Calculated properties

Task: estimate the r²SCAN result for the (010) facet of barium monogermanide (No. 63).
Answer: surface energy 0.29 J/m^2